## Ni2CuAl (Pmmm)
MS-B86bl results
volume: 11.3 Å³/atom

## CoAl₂ (Fm3̄m, #225)
HSE06 results
bulk modulus: 128 GPa